Computed values

formula; case; theory; quadrupole coupling eQVzz/h of ²⁷Al [MHz]; net spin on the atom (in its Voronoi cell) [electrons]
wurtzite AlN; S_N–S_N complex, charge -1, spin 1/2, about Cs symmetry, nucleus: Al with 3 N at 1.89 to 1.90 Å and 1 S at 2.25 Å, with the most spin; PBEsol on HSE06 geometries; 2.52; 0.254
sapphire (Al2O3); Y_Al–Zr_Al complex, charge -1, spin 1, about C1 symmetry, nucleus: Al with 6 O at 1.74 to 2.04 Å, 3.31 Å from the atom with the most spin; r²SCAN on HSE06 geometries; -10.5; 0.005